First-principles data

Formula  System  Functional  Remark  Result
one H atom on free-standing graphene with a four-atom hole (one C and its three neighbours)  at its landing site  r²SCAN+rVV10  -  distance from the midplane of the sheet 1.26 Å; atoms-in-molecules (Bader) charge of the hydrogen atom 0.11 e; magnetic moment on H within the projector augmented-wave sphere 0.00 μB; distance from the guest H to the nearest C atom in the sheet 1.10 Å; displacement of the most displaced sheet atom 0.31 Å; total m_spin 0.00 μB
Ge-doped AlP (F-43m, 7.6×10²⁰ cm⁻³, 3.12% of P sites substituted)  neutral impurities periodically arranged on sites of -43m symmetry, undoped crystal's r2SCAN cell dimensions, no spin-orbit interaction  LAK on r²SCAN geometries  not checked against measurements; another form is close in energy, and other methods may prefer it; its carriers are neither clearly free nor bound; the valence band edge is ill-defined  calculated ⟨E⟩ − Ev of the minority-spin impurity band in the bandgap 0.31 eV; calculated low-energy edge of the spin-minority impurity band (IB) in the forbidden gap, measured from the VB top 0.06 eV; calculated top of the spin-down (minority) in-gap impurity band, referenced to the valence band top 0.48 eV; minority-spin in-gap impurity band filling 67 %; Ge character of the minority-spin in-gap impurity band 32 %; contribution of the atoms neighboring Ge to the minority-spin in-gap impurity band 18 %